Computed values

Hg3AsS4Cl (P63mc, no. 186)
functional: revPBE+D3
formation energy from the elements: -0.27 eV atom⁻¹